- Mg5ZnSe6 in Cmmm: GGA-PBE hole conductivity effective mass (directional harmonic mean) 0.485 m0
- GaAlO<sub>3</sub> in #31, +1% (001) biaxial strain, out-of-plane dimension fixed: GGA-PBE (remark: doubtful) hole conductivity effective mass (directional harmonic mean) 2.850 m0
- Be<sub>2</sub>YN<sub>2</sub>Cl in #187, lattice parameters set to Be<sub>2</sub>ScN<sub>2</sub>Cl values: GGA-PBEsol (remark: doubtful) hole conductivity effective mass (directional harmonic mean) 0.985 m0
- hafnium titanate (HfTiO<sub>4</sub>) in #31: GGA-PBEsol (remark: doubtful) hole conductivity effective mass (directional harmonic mean) 3.958 m0